Relaxed structures from a DFT study of the reaction SiH3N(CH3)2* → N(CH3)2* + SiH3* on Si-terminated Mo3Si(110) precovered with 16.3 O per nm²

They can include metastable forms and reference structures, such as a clean host or a free molecule. Learned potentials proposed many of the starting structures, and made any amorphous part.

A slab (Mo48O22Si24), relaxed in rev-vdW-DF2 with the first 32 atoms held:
94
Lattice="11.9807 0 0 -3.9936 11.2955 0 0 0 25" pbc="T T F"
Si 5.99 0 6
Si 9.984 1.412 6
Si 1.997 2.824 6
Si 5.99 4.236 6
Si -1.997 5.648 6
Si 1.997 7.06 6
Si 5.99 8.472 6
Si -1.997 9.884 6
Mo 0.499 0.706 6.865
Mo 3.494 0.706 6.865
Mo -0.499 3.53 6.865
Mo 8.486 3.53 6.865
Mo 4.493 6.354 6.865
Mo 7.488 6.354 6.865
Mo 0.499 9.178 6.865
Mo 3.494 9.178 6.865
Mo 7.987 0.706 7.729
Mo 5.99 2.118 7.729
Mo 3.994 3.53 7.729
Mo 1.997 4.942 7.729
Mo 0 6.354 7.729
Mo -1.997 7.766 7.729
Mo 7.987 9.178 7.729
Mo 5.99 10.589 7.729
Mo 1.498 2.118 8.594
Mo 10.483 2.118 8.594
Mo 6.489 4.942 8.594
Mo 9.485 4.942 8.594
Mo 2.496 7.766 8.594
Mo 5.491 7.766 8.594
Mo -1.498 10.589 8.594
Mo 1.498 10.589 8.594
Si 4.015 1.39 9.426
Si 7.979 2.797 9.45
Si -0.003 4.283 9.41
Si 3.974 5.647 9.371
Si 7.964 7.053 9.427
Si -0.023 8.478 9.448
Si 4.009 9.975 9.437
Si 7.992 11.246 9.365
Mo 2.611 3.57 10.345
Mo -2.551 9.088 10.339
Mo 6.506 0.738 10.448
Mo 1.506 6.264 10.382
Mo -1.441 6.369 10.389
Mo 6.527 9.291 10.427
Mo 9.454 0.64 10.474
Mo 5.486 3.502 10.483
Mo 0.062 2.159 10.93
Mo 4.064 7.849 10.909
Mo 8.082 4.926 11.139
Mo 5.976 6.365 11.051
Mo 1.948 9.165 11.058
Mo 1.957 0.644 11.187
Mo 9.96 3.536 11.348
Mo -0.019 10.524 11.382
Mo 4.273 1.894 12.031
Mo 0.558 4.592 11.96
O 10.862 0.841 12.077
Mo 7.627 2.257 12.096
O 5.312 4.811 12.091
Mo 8.219 7.574 12.058
Mo -0.383 7.859 12.144
Mo 4.328 10.241 12.183
Mo 3.445 4.438 12.495
O 1.998 5.964 12.622
Mo 7.021 10.144 12.759
O -3.107 11.004 12.792
Si -2.382 9.519 12.896
Si -1.753 5.894 13.02
O 6.466 6.849 13.05
Si 2.711 7.422 12.963
O 2.532 1.4 13.085
O -1.121 4.383 13.134
O 8.602 5.748 13.119
O 1.44 8.435 13.082
O 4.744 0.179 13.161
Si 6.363 0.322 13.234
O 9.349 2.487 13.209
Si 5.083 7.706 13.22
O -0.802 9.616 13.23
Si 1.207 2.373 13.25
O 1.799 3.854 13.64
Si 10.526 1.454 13.669
O 4.494 3.115 13.689
O 5.527 9.192 13.688
O 8.372 8.809 13.8
O -0.885 6.946 13.899
O 3.265 10.43 13.859
O 6.733 1.746 14.087
Si 6.152 3.396 14.077
O 3.825 7.151 14.187
O 10.18 0.055 14.319
O -0.038 2.029 14.266
